Calculated properties

Crystal  Space group  Case  Method  Remark  Highest-frequency Γ mode without LO–TO splitting [cm^-1]  experiment
monocalcium aluminate  #11  -  rigid-ion Morse (force field)  without LO-TO splitting  841  -
CuSr$_2$O$_2$Cl  #166  -  PET-OMAD-S (machine-learned potential)  without LO-TO splitting  646  -
In$_3$Y$_2$La  #123  -  vdW-DF3-opt1  without LO-TO splitting  148  -
Al6As5Sb  C222  -  r2SCAN meta-GGA  without LO-TO splitting  386  -
AlNb$_4$SiN$_2$  #187  -  PET-MAD-S 1.6 (machine-learned potential)  without LO-TO splitting  526  -
beta-platinum dioxide  #58  uniaxially strained by -4.5% along [001]  WC  without LO-TO splitting  705  unstrained PtO2 (α, P-3m1): highest zone-centre phonon 560 cm⁻¹ (Eg, highest of Raman-active modes only, Raman scattering)
TiZrAs$_2$  #187  -  PET-OMat-S (machine-learned potential)  without LO-TO splitting  280  -
Ga$_3$AgSc$_2$  #25  under an applied pressure of 8 GPa  r2SCAN meta-GGA  without LO-TO splitting  279  -